Calculated properties

- CaPb₃Cu₄As₄F₄ (I4mm): LDA (remark: doubtful: it includes the strain energy of another functional's geometry) energy of mixing from CaCuAsF and PbCuAsF in the P4/nmm structure -0.756 meV/atom